DFT results

At the DFT-r2SCAN level, an O atom (bonded to 3 In and 1 Zn; 3.08 Å from the defect) at an O vacancy (charge +2; the missing O was bonded to 3 In; nearest metals In at 2.2 Å, In at 2.4 Å, In at 2.6 Å, In at 3.2 Å and Zn at 3.3 Å) in a-In-Zn-O (cation ratio In:Zn = 2:1) (remark: such values missed their lab check; a learned potential made the glass; the sign means little, as η is near 1) shows an electric quadrupole coupling constant C_Q of the O-17 nucleus of 2.86 MHz and a η (EFG) of 0.93. At the DFT-r2SCAN level, an O atom (bonded to 3 In; 3.57 Å from the defect) at an O vacancy holding one H (charge -1; as H on metal; the missing O was bonded to 2 In and 2 Zn; nearest metals In at 1.5 Å, In at 2.1 Å, Zn at 2.5 Å, Zn at 2.6 Å and Ga at 3.9 Å) in InGaZnO₄ in a low-density amorphous state at 5.24 g/cm³ (remark: such values missed their lab check; a learned potential made the glass; metals trap two of the electrons, and in HSE06 such forms are almost never as stable as charge +1) shows an electric quadrupole coupling constant C_Q of the O-17 nucleus of 4.86 MHz and a η (EFG) of 0.88. At the HSE06 on r2SCAN geometries level, an O atom (bonded to 1 In and 3 Zn at 1.94 to 2.20 Å) in amorphous phase of In-Ga-Zn-O with 1:1:2 cation stoichiometry (no defects, quench #1) (remark: such values missed their lab check; a learned potential made the glass; the sign means little, as η is near 1) shows an electric quadrupole coupling constant C_Q of the O-17 nucleus of -1.74 MHz. At the LAK on r2SCAN geometries level, an O atom (neighbours In at 2.04 Å (which has 5 O), In at 2.04 Å (5 O), In at 2.13 Å (6 O); 2.35 Å from the defect) at an O vacancy (charge +2; the missing O was bonded to 3 In and 1 Zn; nearest metals In at 2.3 Å, In at 2.7 Å, Zn at 2.7 Å, In at 2.8 Å and In at 3.4 Å) in amorphous phase of In-Ga-Zn-O with 5:1:3 cation stoichiometry (remark: such values missed their lab check; a learned potential made the glass; includes a lasting rearrangement of the glass) shows an electric quadrupole coupling constant C_Q of the O-17 nucleus of 5.27 MHz and a η (EFG) of 0.14. According to LAK on r2SCAN geometries, an O atom (bonded to 2 In, 1 Ga and 1 Zn; 2.99 Å from the defect) at an O vacancy holding one H (charge +1; as H on metal; the missing O was bonded to 1 In, 2 Ga and 1 Zn; nearest metals Ga at 1.8 Å, Zn at 2.0 Å, Ga at 2.3 Å, In at 2.6 Å and In at 3.3 Å) in amorphous phase of In-Ga-Zn-O with 2:1:3 cation stoichiometry (remark: such values missed their lab check; a learned potential made the glass) has an electric quadrupole coupling constant C_Q of the O-17 nucleus of 2.34 MHz. According to r2SCAN with semicore states, an O atom (bonded to 2 In, 1 Ga and 1 Zn at 1.96 to 2.25 Å) in amorphous phase of In-Ga-Zn-O with 2:2:1 cation stoichiometry (no defects, quench #3) (remark: such values missed their lab check; a learned potential made the glass) has an electric quadrupole coupling constant C_Q of the O-17 nucleus of 3.61 MHz. At the LAK on r2SCAN geometries level, an O atom (bonded to 4 In; 3.29 Å from the defect) at an O vacancy holding one H (charge +1; as H on metal; the missing O was bonded to 1 In and 2 Zn; nearest metals In at 1.8 Å, Zn at 2.1 Å, Zn at 2.7 Å, In at 3.6 Å and In at 3.6 Å) in a-In-Zn-O (cation ratio In:Zn = 5:1) (remark: such values missed their lab check; a learned potential made the glass; the sign means little, as η is near 1) shows an electric quadrupole coupling constant C_Q of the O-17 nucleus of -2.00 MHz. At the HSE06 on r2SCAN geometries level, an O atom (bonded to 1 In, 1 Ga and 2 Zn; to 2 In and 2 Zn without the defect; 3.64 Å from the defect) at an O vacancy holding two H (charge 0; as two H on metals; the missing O was bonded to 2 In and 1 Ga; nearest metals In at 1.8 Å, Ga at 2.1 Å, In at 2.4 Å, Ga at 3.1 Å and Zn at 3.4 Å) in amorphous phase of In-Ga-Zn-O with 3:1:2 cation stoichiometry (remark: such values missed their lab check; a learned potential made the glass; includes a lasting rearrangement of the glass) shows an electric quadrupole coupling constant C_Q of the O-17 nucleus of 3.09 MHz. At the LAK on r2SCAN geometries level, an O atom (bonded to 4 In; 3.91 Å from the defect) at interstitial H (charge +1; as a hydroxyl; nearest metals Ga at 2.5 Å, In at 2.7 Å, Ga at 2.9 Å, Ga at 3.2 Å and In at 3.2 Å) in amorphous In-Ga oxide (In:Ga = 3:1) (remark: such values missed their lab check; a learned potential made the glass) shows an electric quadrupole coupling constant C_Q of the O-17 nucleus of 2.70 MHz. According to HSE06 on r2SCAN geometries, an O atom (bonded to 3 Ga; 3.56 Å from the defect) at an O vacancy holding one H (charge +1; as H on metal; the missing O was bonded to 3 Ga; nearest metals Ga at 1.7 Å, Ga at 1.8 Å, Ga at 2.4 Å, Ga at 3.0 Å and Ga at 3.1 Å) in amorphous Ga2O3 (remark: such values missed their lab check; a learned potential made the glass; includes a lasting rearrangement of the glass) has an electric quadrupole coupling constant C_Q of the O-17 nucleus of 5.72 MHz. According to DFT-r2SCAN, an O atom (bonded to 1 In and 3 Zn; 3.05 Å from the defect) at an O vacancy holding one H (charge +1; as H on metal; the missing O was bonded to 3 In and 1 Zn; nearest metals Zn at 1.9 Å, In at 2.2 Å, In at 2.6 Å, In at 2.7 Å and Zn at 2.7 Å) in a-In-Zn-O (cation ratio In:Zn = 1:1) (remark: such values missed their lab check; a learned potential made the glass) has an electric quadrupole coupling constant C_Q of the O-17 nucleus of 4.24 MHz and a η (EFG) of 0.21. At the DFT-r2SCAN level, an O atom (bonded to 2 In and 1 Ga; 2.76 Å from the defect) at an O vacancy holding two H (charge +2; as one H on metal and a hydroxyl; the missing O was bonded to 2 Ga and 1 Zn; nearest metals Ga at 1.8 Å, Ga at 1.9 Å, Zn at 2.1 Å, Ga at 2.5 Å and Ga at 3.7 Å) in amorphous phase of In-Ga-Zn-O with 2:1:1 cation stoichiometry (remark: such values missed their lab check; a learned potential made the glass) shows an electric quadrupole coupling constant C_Q of the O-17 nucleus of 5.59 MHz and a η (EFG) of 0.34. According to HSE06 on r2SCAN geometries, an O atom (bonded to 1 In, 1 Ga and 2 Zn; 3.14 Å from the defect) at an O vacancy holding one H (charge -1; as H on metal; the missing O was bonded to 1 In, 2 Ga and 1 Zn; nearest metals Zn at 1.8 Å, In at 2.2 Å, Ga at 2.4 Å, Ga at 3.1 Å and Zn at 3.4 Å) in amorphous phase of In-Ga-Zn-O with 1:2:1 cation stoichiometry (remark: such values missed their lab check; a learned potential made the glass; it may ionize in a larger cell; metals trap two of the electrons, and in HSE06 such forms are almost never as stable as charge +1) has an electric quadrupole coupling constant C_Q of the O-17 nucleus of 2.65 MHz. At the DFT-r2SCAN level, an O atom (bonded to 2 In, 1 Ga and 1 Zn; 3.38 Å from the defect) at interstitial H (charge -1; as H on metal; nearest metals Zn at 1.8 Å, In at 2.0 Å, In at 2.1 Å, Zn at 3.2 Å and In at 3.3 Å) in amorphous phase of In-Ga-Zn-O with 10:1:1 cation stoichiometry (remark: such values missed their lab check; a learned potential made the glass; usually not the lowest form at this charge) shows an electric quadrupole coupling constant C_Q of the O-17 nucleus of 2.81 MHz and a η (EFG) of 0.42. According to DFT-r2SCAN, an O atom (bonded to 2 In and 1 Ga; 1.63 Å from the defect) at an O vacancy holding two H (charge +2; as one H on metal and a hydroxyl; the missing O was bonded to 3 In; nearest metals In at 2.0 Å, In at 2.3 Å, In at 2.6 Å, In at 2.9 Å and In at 3.3 Å) in amorphous phase of In-Ga-Zn-O with 5:1:6 cation stoichiometry (remark: such values missed their lab check; a learned potential made the glass) has an electric quadrupole coupling constant C_Q of the O-17 nucleus of 3.74 MHz and a η (EFG) of 0.50. At the DFT-r2SCAN level, an O atom (bonded to 3 In and 1 Zn at 1.99 to 2.36 Å) in amorphous In-Zn oxide (In:Zn = 1:3) (defect-free, quenched sample 4) (remark: such values missed their lab check; a learned potential made the glass; the sign means little, as η is near 1) shows an electric quadrupole coupling constant C_Q of the O-17 nucleus of -2.06 MHz and a η (EFG) of 0.93. At the DFT-r2SCAN level, an O atom (bonded to 1 Ga and 3 Zn at 1.87 to 2.09 Å) in amorphous Ga-Zn oxide (Ga:Zn = 1:1) (defect-free, quenched sample 1) (remark: such values missed their lab check; a learned potential made the glass) shows an electric quadrupole coupling constant C_Q of the O-17 nucleus of -3.63 MHz and a η (EFG) of 0.41.